Calculated properties

Q: What does revPBE give for hcp palladium in P63/mmc?
A: The electronic DOS in a window of about ±0.2 eV centered on the Fermi energy is 2.274 states/eV per atom and the average Fermi velocity is 2.521 10⁵ m/s.